DFT results

## KAgO [P4/nmm]
r2SCAN+D3(BJ)-ATM results
computed band gap: 0.37 eV

## WCuNi2 [I-4m2]
EAM (force field) results
remark: doubtful: it relaxed to a cell whose proportions differ from the given one's by over 8%
elastic constant C11: 207.7 GPa
elastic constant C12: 301.1 GPa
elastic constant C13: 152.2 GPa
elastic constant C33: 219.3 GPa
elastic constant C44: 87.39 GPa

## orthorhombic Ge₂Sn₄SiC [#38]
PBEsol results
lowest optical phonon at the zone centre (negative if imaginary): 38.20 cm⁻¹

## rhombohedral Zr₂AsP [#160]
MACE-MPA-0 (machine-learned potential) results
lowest optical phonon at the zone centre (negative if imaginary): 129.7 cm⁻¹